| crystal | case | method | d(N_ads–Ru_surf), shortest [angstrom] | minimum Hf(molecule)–S(inhibitor) distance [angstrom] | vertical distance of the precursor's Hf above the undisturbed layer's highest heavy atom [angstrom] | Bader charge of the adsorbate [e] |
|---|---|---|---|---|---|---|
| bare Ru(0001) | tetrakis(dimethylamido)hafnium adsorbed on a full inhibitor layer of thiophene (bound by thiophene → C4H4S*; 2.5 per nm²), less one molecule per cell,, 1.57 nm² cell | r²SCAN+rVV10 | 2.33 | 2.66 | 1.8 | 0.12 |